First-principles data

PET-OMat-S (machine-learned potential) run on Ti2MnIr2NiAl2 (space group P-4m2), neutral Ir monovacancy (site 1 of 2), 32-site supercell, all Δμ = 0 relative to the elemental phases finished: formation energy = 3.22 eV
PBEsol run on Zn2Si2AsP3 (space group C2) finished: bulk modulus = 88 GPa
HSE06+D3 run on TeS2 (space group C2) finished: calculated band gap = 2.18 eV
r2SCAN+SOC run on MgZr3Ti2 (space group P4/mmm), (110) slab, 4.3-Å-thick slab finished: work function = 3.67 eV
PBEsol run on CuAsSe2 (space group Pna21) finished: bulk modulus = 41 GPa
HSE06 run on MgTiF6 (space group R-3), substitutional Au impurity at the Mg site, 1 out of 4 (remark: doubtful) finished: calculated widest gap near the Fermi level = 1.707 eV
HSE06@PBE run on GeBiSbTe4 (space group C2/m), sheet, 1 layer finished: electron affinity = 3.96 eV
r2SCAN run on MgCdZn2S4 (space group I-42m), substitutional Cu impurity at the Zn site, 1 out of 8 finished: lattice constant a = 5.537 Å, lattice constant c = 11.25 Å, mean distance from the doped site to its 4 nearest neighbours = 2.313 Å, change in volume per atom = -0.602 %
r2SCAN run on SnGe3S2Te2 (space group Pm), substitutional N impurity at the S site (5-fold site), 1 out of 8 finished: substitution energy = 1.72 eV
PET-MAD-S 1.6 (machine-learned potential) run on Zr2TiPd4Sb4 (space group I-42m) finished: elastic Debye temperature = 259.7 K
HSE03 run on KAgSiF6 (space group P312), substitutional Mg impurity at the Ag site, 1 out of 6 (remark: doubtful: the result may have an error that comes from the set-up or the analysis) finished: largest spin moment on one atom = 0.147 μB
PBEsol run on MnAlSi (space group P4/nmm), (100) slab, 9.5-Å-thick slab finished: surface energy = 2.02 J/m²
r2SCAN run on CaPtAl (space group P4/nmm), (100) surface, 4.2 Å film (remark: doubtful) finished: density of states within about 0.2 eV of the Fermi level = 0.580 states/eV per atom
r2SCAN+SOC run on Sr4Cu2Al3 (space group C2/m), (110) slab, 7.8-Å-thick slab (remark: doubtful: it includes the strain energy of another functional's geometry) finished: surface energy = 0.66 J/m²
r2SCAN run on MoCuAl4 (space group I4/mmm), Ge substituting for Al, 1 in 16 finished: density of states within about 0.4 eV of the Fermi level = 0.195 states/eV per atom
r2SCAN run on Ca2Co3O8 (space group C2/m) finished: lattice constant a = 10.92 Å, lattice constant b = 5.722 Å, lattice constant c = 4.894 Å, density = 4.429 g/cm³, mean distance to the nearest neighbour = 1.912 Å, β of the conventional cell = 109.3 °